Calculated properties

Rb2ThIrO6 (P63mc); DFT (r2SCAN); shear modulus: 28 GPa; Young's modulus: 74 GPa
NiCr2GeO6 (R3); r2SCAN+U; shear modulus: 119 GPa; Young's modulus: 305 GPa
Tc(NH3)2O(OH)2 (C2); r2SCAN+rVV10; shear modulus: 24 GPa; Young's modulus: 63 GPa
SbAsS3 (P21/c); DFT (r2SCAN); shear modulus: 8 GPa; Young's modulus: 21 GPa